First-principles data

crystal	case	theory	smallest bond length d(C–C) [Å]	largest bond length d(C–C) [Å]	length of the C–Ru bond [Å]	height h above the top non-H atom of the adsorbate-free slab [Å]
Ru(0001), with a full layer of H in fcc hollows	C atom (in a molecule with no bond to the surface; bonded to 3 C and Ru; one of 2 alike) of intact adsorbed Ru(EtCp)2, coverage 0.99 per nm²	r²SCAN+rVV10	1.43	1.49	2.19	4.7